Simulation summary

Formula, System, Functional, Result
the first transition state in the aqueous cleavage of the In-P bond of InCl2(H2O)-PH2 (a cluster model of InP) by HF, "3 further explicit waters, etchant at 1 mol/L, a path on which the metal first binds the new group; at this point: H transfer", ωB97M-V/SMD//B3LYP-D4, In-P Wiberg bond order (bond to the leaving group) 0.66; intrinsic atomic orbital charge on the central In 1.18 e; intrinsic atomic orbital charge on the leaving P -0.01 e
the second transition state in the aqueous oxidation of the In-P bond of In(OH)2(H2O)-PH2 (a cluster model of InP) by H2O2, "3 further explicit waters, etchant at 1 mol/L, multistep oxidation; at this point: In-O forms", ωB97M-V/SMD//B3LYP-D4, In-P Wiberg bond order (bond to the leaving group) 0.68; intrinsic atomic orbital charge on the central In 1.35 e; intrinsic atomic orbital charge on the leaving P 0.87 e; In-O Wiberg bond order (forming bond) 0.14